According to r2SCAN+rVV10, Al(OMe)3 adsorbed on α-cristobalite SiO2(101) with 4.9 single silanols per nm² (coverage 0.61 per nm², intact) has a deformation energy of the surface of 0.41 eV, a deformation energy of the adsorbate of 0.50 eV, an interaction energy of the deformed adsorbate and surface of -2.85 eV and a nonlocal dispersion term of the adsorption energy of -0.33 eV.
According to LAK on r2SCAN geometries, an O atom (bonded to 1 In and 2 Ga; 2.98 Å from the defect) at an O vacancy holding two H (charge 0; as two H on metals; the missing O was bonded to 1 In, 1 Ga and 1 Zn; nearest metals Ga at 2.0 Å, Zn at 2.2 Å, In at 2.2 Å, Ga at 3.0 Å and Zn at 3.7 Å) in amorphous InGaZnO4 of low density (4.75 g/cm³) (remark: such values missed their lab check; a learned potential made the glass) has a quadrupole coupling C_Q of ¹⁷O of 4.60 MHz.
At the PBE0-D3(BJ)//ωB97X-D3(BJ) level, the gas-phase dissociative electron attachment e⁻ + Zr(SiH3)(OMe)3 → Zr(OMe)3 + SiH3⁻ (remark: not checked against measurements) shows a thermochemical threshold energy at 0 K of 1.29 eV.
According to CCSD(T)//ωB97X-D3(BJ), the gas-phase dissociative ionization e⁻ + MoCp(NH2) → MoCp⁺ + NH2 + 2 e⁻ (remark: not checked against measurements) has a thermochemical threshold energy at 0 K of 10.15 eV.
According to r2SCAN+SOC, BCoW (Pnma) (geometry optimized at the r²SCAN level, axis convention b < a < c) has a ballistic conductance per area (across the (111) plane) of 0.207 ×10¹⁵ S/m².
At the r2SCAN level, Mo on a lattice site in c-silicon (μ_tot(q = 0) = 2 μB, μ_tot(q = -1) = 1 μB) (remark: one charge would lose its carrier to a band; such barriers missed their lab check, and real ones can be far lower) shows a classical capture barrier from the configuration-coordinate curves (electron capture at charge 0) of 0.06 eV and a Marcus capture barrier (electron capture at charge 0) of 0.06 eV.
At the rev-vdW-DF2 level, an ordered monolayer of the phosphonic acid C11H25O4P (R-PO(OH)2 → RPO3H* + H*, R = 11-hydroxyundecyl, H* on a surface anion) on bare monoclinic HfO2(-111) (4.58 molecules per nm², 2 per cell) (remark: not checked against measurements; a proton has passed between the heads, so the equation gives their average form) shows a reaction energy per molecule (from the uncoated surface and the gas, negative if favourable) of -3.58 eV and a reaction energy per area (from the uncoated surface and the gas, negative if favourable) of -16.4 eV/nm².
According to r2SCAN, Zr impurity at the fcc-Cu Σ13(320)[001] STGB (0.69 nm² per solute atom) (remark: this method missed its lab check) has a segregation energy from a substitutional site in bulk Cu (negative if bound) (most stable site) of -1.29 eV.